| crystal | symmetry | theory | μ_orb of V (spins ∥ [111]) [μ_B] | μ_orb of V (spins ∥ [2 −1 −1]) [μ_B] |
|---|---|---|---|---|
| cubic V6InGe | No. 200 | r2SCAN + spin-orbit coupling | -0.020 | -0.021 |